DFT results

When rhombohedral Ge2Bi2S2Te3 (space group R3m) (-0.8% (0001) biaxial strain) is calculated with OFR2, the theoretical band-gap energy is 0.52 eV.
When monoclinic Cd5ZnS2Te4 (space group Cm) is calculated with TPSSh, the theoretical band-gap energy is 1.28 eV.
When monoclinic Bi3ScS3Te3 (space group Pm) is calculated with r²SCAN+rVV10, the theoretical band-gap energy is 1.20 eV.
We ran HSE06 on orthorhombic IrF2I2 (space group Cmmm) and found that its theoretical band-gap energy is 0.00 eV.
When Na2AlBSe4 (space group I-4) is calculated with WC+SOC, the theoretical band-gap energy is 2.58 eV.
When BaSeBr (space group Immm) is calculated with r²SCANh, the theoretical band-gap energy is 2.63 eV.
We ran HSE06 on trigonal SrCa2N2 (space group P-3m1) and found that its theoretical band-gap energy is 2.57 eV.
We ran PBE0 on SiSn (space group P-3m1) (-2% uniaxial strain along [11-20]) (remark: doubtful) and found that its theoretical band-gap energy is 1.33 eV.
When trigonal MgHg4Zn3Se8 (space group P3m1) (in the MgHg4Zn3S8 lattice) is calculated with GW (G₀W₀@r²SCAN), the theoretical band-gap energy is 1.08 eV.
We ran HSE06 on orthorhombic Fe2B3 (space group Cmcm) and found that its theoretical band-gap energy is 0.00 eV.
We ran GW (G₀W₀@r²SCAN) on Cs2NaLi2Br5 (space group P1) (-1.5% uniaxial strain along [100]) and found that its theoretical band-gap energy is 6.82 eV.
We ran HSE12s on tetragonal MnCoZrSi2 (space group I-4m2) and found that its theoretical band-gap energy is 0.00 eV.